DFT results

At the PET-OMat-S (machine-learned potential) level, tetragonal NiIr2CoSi2 (I-4, #82) shows a formation energy per atom of -0.40 eV per atom.